Computed values

Q: What does DFT-PBEsol give for Li$_6$MoO$_6$ (R$\bar{3}$)?
A: The static dielectric constant is 18.3.

Task: estimate the DFT-PBEsol result for Ca3TeO6 (R-3).
Answer: static dielectric constant 14.0

Q: What does DFT-PBEsol give for TlRbLi2Te2 (P4mm)?
A: The static dielectric constant is 20.1.

Task: estimate the DFT-PBEsol result for HgZn$_3$S$_4$ (P3m1) ((0001)-plane biaxial strain: +1%) (remark: doubtful).
Answer: static dielectric constant 11.4

Q: What does DFT-PBEsol give for Rb2Se5 (C2/m) (remark: doubtful)?
A: The static dielectric constant is 21.3.

Q: What does DFT-PBEsol give for rhombohedral Ba$_2$BiTaO$_6$ (at 12 gigapascals)?
A: The static dielectric constant is 42.7.

Q: What does DFT-PBEsol give for CuAu-ordered InGaP2 (P-4m2) (+1.2% biaxial strain in the (001) plane) (remark: doubtful)?
A: The static dielectric constant is 14.3.

Q: What does SG4 give for BaLa$_2$SnO$_6$ (R$\bar{3}$)?
A: The static dielectric constant is 18.9.

Task: estimate the DFT-PBEsol result for Na$_5$PO$_4$Te (P4/nmm).
Answer: static dielectric constant 6.9

In experiments on unstrained GaN (zincblende, F-43m), the static permittivity is 9.3.
Q: What does DFT-PBEsol give for zinc blende gallium nitride (F$\bar{4}$3m) (uniaxially strained by -0.8% along [110])?
A: The static dielectric constant is 10.5.

Q: What does DFT-PBEsol give for calcium thioaluminate (I422) (ε = +1.6% along [100], all other strain components zero)?
A: The static dielectric constant is 13.0.

Q: What does DFT-PBEsol give for GeHfO$_3$ (R3m)?
A: The static dielectric constant is 15.2.

Q: What does DFT-PBEsol give for Mg3ZnO4 (Pmmm) (+1% biaxial strain in the (100) plane)?
A: The static dielectric constant is 13.5.

Q: What does DFT-PBEsol give for calcium carbide (I4/mmm) ((001)-plane biaxial strain: +1.5%)?
A: The static dielectric constant is 10.8.

As measured, SiC (F-43m) has a static permittivity of 9.7 (3C, 300 K).
Q: What does AM05 give for 3C-silicon carbide (F$\bar{4}$3m)?
A: The static dielectric constant is 10.4.

Q: What does DFT-PBEsol give for MgZnO$_2$ (I$\bar{4}$2d)?
A: The static dielectric constant is 7.4.